cubic LuIn₃ in Pm-3m, cubic | SevenNet-l3i5 (machine-learned potential) | polycrystalline longitudinal sound velocity: 2.796 km s⁻¹ | aggregate shear-wave velocity V_S: 1.149 km s⁻¹ | θ_D from elastic constants: 133.3 K; vs measured: Debye temperature 151 K (single crystal, Grüneisen-Bloch fit to resistivity)